| Crystal | Space group | Theory | Result |
|---|---|---|---|
| MoC4O4F6 | No. 2 | r2SCAN+U+rVV10 | electrons per atom (filled shells, Mo 4d) 4.4; band centre from the valence band top (filled shells, Mo 4d) -1.40 eV; electrons per atom (filled shells, C 2p) 1.5; band centre from the valence band top (filled shells, C 2p) -7.85 eV; electrons per atom (filled shells, O 2p) 4.6; band centre from the valence band top (filled shells, O 2p) -4.70 eV |
| KPdHfF7 | No. 52 | r2SCAN meta-GGA | electrons per atom (filled shells, F 2p) 5.6; band centre from the valence band top (filled shells, F 2p) -3.58 eV |
| Sc2Pt2Ga | No. 15 | r2SCAN meta-GGA | electrons per atom (filled shells, Ga 4p) 2.6; band centre from the Fermi level (filled shells, Ga 4p) -3.16 eV |
| LiEu2RuO6 | No. 14 | r2SCAN meta-GGA | electrons per atom (filled shells, Eu 5d) 1.1; band centre from the valence band top (filled shells, Eu 5d) -3.37 eV; electrons per atom (filled shells, Eu 4f) 6.2; band centre from the valence band top (filled shells, Eu 4f) -1.20 eV; electrons per atom (filled shells, Ru 4d) 5.5; band centre from the valence band top (filled shells, Ru 4d) -4.29 eV |
| Y5Ir4Au | No. 123 | r2SCAN meta-GGA | electrons per atom (filled shells, Y 4d) 2.1; band centre from the Fermi level (filled shells, Y 4d) -2.83 eV; electrons per atom (filled shells, Ir 5d) 8.1; band centre from the Fermi level (filled shells, Ir 5d) -2.56 eV; electrons per atom (filled shells, Au 5d) 9.6; band centre from the Fermi level (filled shells, Au 5d) -5.08 eV |
| Ti2Ta2Nb5 | No. 2 | r2SCAN meta-GGA | electrons per atom (filled shells, Ti 3d) 2.8; band centre from the Fermi level (filled shells, Ti 3d) -1.18 eV; electrons per atom (filled shells, Ta 5d) 4.0; band centre from the Fermi level (filled shells, Ta 5d) -1.73 eV; electrons per atom (filled shells, Nb 4d) 4.4; band centre from the Fermi level (filled shells, Nb 4d) -1.65 eV |
| Sc6In5Al | Cmmm | r2SCAN meta-GGA | electrons per atom (filled shells, Al 3p) 2.4; band centre from the Fermi level (filled shells, Al 3p) -2.47 eV |
| La3Ga3Al | No. 12 | r2SCAN meta-GGA | electrons per atom (filled shells, Ga 4p) 2.2; band centre from the Fermi level (filled shells, Ga 4p) -1.74 eV; electrons per atom (filled shells, Al 3p) 2.0; band centre from the Fermi level (filled shells, Al 3p) -2.82 eV |
| La2YC6 | No. 12 | r2SCAN meta-GGA | electrons per atom (filled shells, C 2p) 3.0; band centre from the Fermi level (filled shells, C 2p) -4.64 eV |
| Rb3ThBr7 | No. 8 | r2SCAN+rVV10 | electrons per atom (filled shells, Rb 4p) 6.0; band centre from the valence band top (filled shells, Rb 4p) -9.64 eV; electrons per atom (filled shells, Th 6d) 2.1; electrons per atom (filled shells, Th 5f) 0.6; band centre from the valence band top (filled shells, Th 5f) -1.46 eV; electrons per atom (filled shells, Br 4p) 5.5 |
| Y3Ag4AsS8 | R-3m | r2SCAN meta-GGA | electrons per atom (filled shells, S 3p) 4.8; band centre from the valence band top (filled shells, S 3p) -2.72 eV |
| Cs3NpCl6 | No. 12 | r2SCAN+U | electrons per atom (filled shells, Cs 5p) 6.0; band centre from the valence band top (filled shells, Cs 5p) -8.30 eV; electrons per atom (filled shells, Np 6d) 1.7; electrons per atom (filled shells, Np 5f) 4.2; band centre from the valence band top (filled shells, Np 5f) -0.28 eV; electrons per atom (filled shells, Cl 3p) 5.6 |
| Mn2RhPt | No. 139 | r2SCAN meta-GGA | electrons per atom (filled shells, Mn 3d) 5.5; band centre from the Fermi level (filled shells, Mn 3d) -3.03 eV; electrons per atom (filled shells, Rh 4d) 8.5; band centre from the Fermi level (filled shells, Rh 4d) -2.33 eV; electrons per atom (filled shells, Pt 5d) 9.1; band centre from the Fermi level (filled shells, Pt 5d) -3.56 eV |
| Cs4TlCa3F12 | Im-3m | r2SCAN meta-GGA | electrons per atom (filled shells, F 2p) 5.8; band centre from the valence band top (filled shells, F 2p) -3.82 eV |
| C11H10AgF3N6O3S | No. 2 | r2SCAN+rVV10 | electrons per atom (filled shells, Ag 4d) 9.9; band centre from the valence band top (filled shells, Ag 4d) -1.31 eV; electrons per atom (filled shells, C 2p) 2.7; band centre from the valence band top (filled shells, C 2p) -5.30 eV; electrons per atom (filled shells, O 2p) 4.8; band centre from the valence band top (filled shells, O 2p) -3.52 eV |
| Ti5Mn4Pt | P4/mmm | r2SCAN meta-GGA | electrons per atom (filled shells, Ti 3d) 2.9; band centre from the Fermi level (filled shells, Ti 3d) -1.91 eV; electrons per atom (filled shells, Mn 3d) 6.0; band centre from the Fermi level (filled shells, Mn 3d) -1.72 eV; electrons per atom (filled shells, Pt 5d) 8.9; band centre from the Fermi level (filled shells, Pt 5d) -4.46 eV |
| Y4Pd2O | No. 139 | r2SCAN meta-GGA | electrons per atom (filled shells, Y 4d) 1.9; band centre from the Fermi level (filled shells, Y 4d) -1.99 eV; electrons per atom (filled shells, Pd 4d) 9.2; band centre from the Fermi level (filled shells, Pd 4d) -3.39 eV; electrons per atom (filled shells, O 2p) 4.9; band centre from the Fermi level (filled shells, O 2p) -5.94 eV |
| La8P3OSe4 | No. 166 | r2SCAN+rVV10 | electrons per atom (filled shells, O 2p) 4.9; band centre from the Fermi level (filled shells, O 2p) -4.50 eV; electrons per atom (filled shells, Se 4p) 4.5; band centre from the Fermi level (filled shells, Se 4p) -4.09 eV |
| Y8InS4 | No. 87 | r2SCAN+rVV10 | electrons per atom (filled shells, S 3p) 4.6; band centre from the Fermi level (filled shells, S 3p) -5.04 eV |
| Ca3Pd2In2 | Pbcm | r2SCAN meta-GGA | electrons per atom (filled shells, Pd 4d) 9.5; band centre from the Fermi level (filled shells, Pd 4d) -2.97 eV; electrons per atom (filled shells, In 5s) 1.5; band centre from the Fermi level (filled shells, In 5s) -5.48 eV; electrons per atom (filled shells, In 5p) 2.9; band centre from the Fermi level (filled shells, In 5p) -1.72 eV |
| MgRh2In | No. 123 | r2SCAN meta-GGA | electrons per atom (filled shells, Rh 4d) 8.6; band centre from the Fermi level (filled shells, Rh 4d) -1.97 eV; electrons per atom (filled shells, In 5s) 1.1; band centre from the Fermi level (filled shells, In 5s) -6.40 eV; electrons per atom (filled shells, In 5p) 2.3; band centre from the Fermi level (filled shells, In 5p) -3.36 eV |
| Fr5KBr6 | No. 12 | r2SCAN+rVV10 | electrons per atom (filled shells, K 3p) 6.0; band centre from the valence band top (filled shells, K 3p) -11.63 eV; electrons per atom (filled shells, Br 4p) 5.8; band centre from the valence band top (filled shells, Br 4p) -0.35 eV |
| apatite-type Ba5Mn3O12F | - | r2SCAN+U | electrons per atom (filled shells, Ba 5p) 5.9; band centre from the valence band top (filled shells, Ba 5p) -11.06 eV; electrons per atom (filled shells, Mn 3d) 4.8; band centre from the valence band top (filled shells, Mn 3d) -4.29 eV; electrons per atom (filled shells, O 2p) 5.0; band centre from the valence band top (filled shells, O 2p) -2.86 eV |
| AgTiS2 | No. 194 | r2SCAN meta-GGA | electrons per atom (filled shells, Ag 4d) 9.8; band centre from the Fermi level (filled shells, Ag 4d) -4.69 eV; electrons per atom (filled shells, Ti 3d) 2.8; band centre from the Fermi level (filled shells, Ti 3d) -3.21 eV; electrons per atom (filled shells, S 3p) 4.7; band centre from the Fermi level (filled shells, S 3p) -4.16 eV |